Calculated properties

* ZrPtSe2Te2, nanosheet: DFT-LDA energy of formation -0.62 eV/atom
* lanthanum aluminate in P3m1, no. 156: rSCAN (remark: doubtful: it includes the strain energy of another functional's geometry) energy of formation -3.05 eV/atom; vs experiment: La2Al2O6 (R-3c): formation enthalpy = -3588 kJ/mol (298 K)
* KScNb2O6 in P4/mmm, no. 123: r²SCAN energy of formation -2.69 eV/atom
* BaHfO2S in P4/mmm, no. 123: GGA-PBE (remark: doubtful: it includes the strain energy of another functional's geometry) energy of formation -2.72 eV/atom
* TiNbAs2Cl2 in P2/m, no. 10: DFT-LDA (remark: doubtful: it includes the strain energy of another functional's geometry) energy of formation -0.95 eV/atom
* Ta2Ru2NiCo3 in C2/m, no. 12: GGA-PBE (remark: doubtful: it includes the strain energy of another functional's geometry) energy of formation -0.18 eV/atom
* Mg2CdSnSe4 in Pmm2: MACE-MPA-0 (machine-learned potential) (remark: doubtful: it includes the strain energy of another functional's geometry) energy of formation -0.53 eV/atom
* TiV3O6 in R3, no. 146: vdW-DF-cx (remark: doubtful: it includes the strain energy of another functional's geometry) energy of formation -2.68 eV/atom
* Sc8P3I3 in C2/m, no. 12: vdW-DF2 (remark: doubtful: it includes the strain energy of another functional's geometry) energy of formation -0.85 eV/atom
* Sn2GeSiS8 in Cmm2: DFT-LDA energy of formation -0.30 eV/atom
* NaLiMn2Te4 in Pm, no. 6: MACE-MPA-0 (machine-learned potential) energy of formation -0.36 eV/atom
* Ag5NiSn2 in Pmm2, no. 25: GGA-PBEsol energy of formation -0.01 eV/atom
* NbMoSe4 in P-6m2, no. 187: SevenNet-l3i5 (machine-learned potential) (remark: doubtful: it includes the strain energy of another functional's geometry) energy of formation -0.72 eV/atom
* Ta5V2C6Si in R3m: vdW-DF-C09 (remark: doubtful: it includes the strain energy of another functional's geometry) energy of formation -0.64 eV/atom
* Mg3Sb2 in P-3m1: PET-MAD-S 1.6 (machine-learned potential) energy of formation -0.50 eV/atom; vs experiment: formation enthalpy = -68.1 kcal/mol
* ZrZn3 in Pm-3m, no. 221: AM05 energy of formation -0.31 eV/atom
* PtNi3SiGe3 in Pm, no. 6: SevenNet-0 (machine-learned potential) energy of formation -0.41 eV/atom
* Ag2In2IClBr2 in P4mm, no. 99: PET-OMat-S (machine-learned potential) energy of formation -0.58 eV/atom
* copper indium diselenide in I41/amd, no. 141: DFT-LDA (remark: doubtful: it includes the strain energy of another functional's geometry) energy of formation -0.23 eV/atom; vs experiment: CuInSe2 (I-42d): formation enthalpy = -200 kJ/mol
* TaPbSe2 in P-6m2, no. 187: GGA-PBE (remark: doubtful: it includes the strain energy of another functional's geometry) energy of formation -0.65 eV/atom
* rock-salt RbCl in Fm-3m: GGA-PBE energy of formation -1.99 eV/atom; vs experiment: formation enthalpy = -430.5 kJ/mol (298 K)
* VWO5 in I4mm, no. 107: r²SCAN+rVV10 (remark: doubtful: it includes the strain energy of another functional's geometry) energy of formation -2.24 eV/atom
* Cu2ScGaO4 in Imm2: SCAN (remark: doubtful: it includes the strain energy of another functional's geometry) energy of formation -2.06 eV/atom
* RbCd2AsS in I-4m2, no. 119: GGA-PBE energy of formation -0.49 eV/atom
* Ti4S7Se in R3m, no. 160: PET-OMAD-S (machine-learned potential) energy of formation -1.32 eV/atom
* TiSSe in C2/m, no. 12: r²SCAN (remark: doubtful: it includes the strain energy of another functional's geometry) energy of formation -1.39 eV/atom
* zinc-blende gallium arsenide in F-43m, no. 216: r²SCAN energy of formation -0.46 eV/atom; vs experiment: formation enthalpy = -71 kJ/mol (298 K)
* Mg4SnSiO8 in P3m1, no. 156: r²SCAN energy of formation -2.68 eV/atom
* Hg3PbTe4 in Cm, no. 8: GGA-PBE (remark: doubtful: it includes the strain energy of another functional's geometry) energy of formation -0.17 eV/atom
* BiSb3Se2Te4 in R3m: PET-OMat-S+D3(BJ) (machine-learned potential) energy of formation -0.22 eV/atom
* Sr2ZrTiO6 in P4/mmm: r²SCAN (remark: doubtful: it includes the strain energy of another functional's geometry) energy of formation -3.53 eV/atom
* cesium antimony iodide in P-3m1, no. 164: PET-OMat-S (machine-learned potential) energy of formation -1.04 eV/atom